O<sub>6</sub>Pb<sub>2</sub>SnTi (P4mm); RPBE (remark: doubtful: it includes the strain energy of another functional's geometry); E<sub>f</sub> -1.65 eV per atom
Ba5Cl2Br8 (P4/n); DFT (PBEsol); E<sub>f</sub> -2.45 eV per atom
Ga<sub>2</sub>S<sub>5</sub>Zn<sub>2</sub> (P-3m1); PET-OMat-S+D3(BJ) (machine-learned potential); E<sub>f</sub> -0.64 eV per atom
GeSiCSn (P3m1); DFT (PBE); E<sub>f</sub> 0.39 eV per atom
HfO<sub>6</sub>Ti<sub>2</sub> (C2); DFT (PBE); E<sub>f</sub> -3.12 eV per atom
CdGe<sub>3</sub>Mg<sub>2</sub>O<sub>6</sub> (Cm); revPBE; E<sub>f</sub> -1.45 eV per atom
ordered Zr<sub>0.5</sub>Ti<sub>0.5</sub>N (P-6m2); revPBE (remark: doubtful: it includes the strain energy of another functional's geometry); E<sub>f</sub> -1.68 eV per atom
LaO<sub>3</sub>Ti (P3m1); RPBE (remark: doubtful: it includes the strain energy of another functional's geometry); E<sub>f</sub> -2.67 eV per atom
AlB3N2P2 (R3m); DFT (PBEsol); E<sub>f</sub> -0.58 eV per atom
AgLi7O4 (P2/m); WC; E<sub>f</sub> -1.43 eV per atom
ordered Zr<sub>0.25</sub>Hf<sub>0.75</sub>Si (Pmm2); DFT (PBE) (remark: doubtful: it includes the strain energy of another functional's geometry); E<sub>f</sub> -0.51 eV per atom
AgF<sub>4</sub>Li<sub>3</sub> (R-3m); DFT (PBEsol); E<sub>f</sub> -2.45 eV per atom
AgHV<sub>2</sub>O<sub>6</sub> (R3, #146); DFT (PBE) (remark: doubtful: it includes the strain energy of another functional's geometry); E<sub>f</sub> -1.52 eV per atom
Ta2Mo3CN4 (P3m1); PET-OMat-S (machine-learned potential); E<sub>f</sub> -0.64 eV per atom
INNa<sub>2</sub> (P-6m2); r²SCAN+D4 (remark: doubtful: it includes the strain energy of another functional's geometry); E<sub>f</sub> -0.75 eV per atom
ordered Ni<sub>2</sub>Si<sub>0.5</sub>Ge<sub>0.5</sub> (P-6m2); DFT (PBE) (remark: doubtful: it includes the strain energy of another functional's geometry); E<sub>f</sub> -0.37 eV per atom
TaRuCN (P3m1); DFT (r2SCAN); E<sub>f</sub> -0.21 eV per atom
Nb<sub>2</sub>Ni<sub>3</sub>O<sub>8</sub> (C2/c); PBE+U; E<sub>f</sub> -2.20 eV per atom
AuLa<sub>2</sub>Zn (P4/mmm); SCAN (remark: doubtful: it includes the strain energy of another functional's geometry); E<sub>f</sub> -0.68 eV per atom
GaLu<sub>3</sub>O<sub>6</sub> (Cm); MACE-MPA-0 (machine-learned potential); E<sub>f</sub> -3.26 eV per atom
CuInSn (P3m1); DFT (PBEsol) (remark: doubtful: it includes the strain energy of another functional's geometry); E<sub>f</sub> 0.09 eV per atom
CaHfO<sub>6</sub>RuSr (I-4); DFT (PBEsol); E<sub>f</sub> -2.69 eV per atom
CPb<sub>2</sub>Si (Cm); MACE-MPA-0 (machine-learned potential); E<sub>f</sub> 0.45 eV per atom
HgPt<sub>2</sub>Se<sub>3</sub> (P-3m1); LAK (remark: doubtful: it includes the strain energy of another functional's geometry); E<sub>f</sub> -0.36 eV per atom